DFT results

formula  symmetry  system  functional  result
rhombohedral HfTiC  R3m  -  PBE  density of states within about 0.2 eV of the Fermi energy 0.619 states/eV per atom; average electron speed at the Fermi level 3.137 10⁵ m/s
Ni4AlAs3  P-6m2  -1% uniaxial strain along [0001]  PBE  density of states within about 0.2 eV of the Fermi energy 0.547 states/eV per atom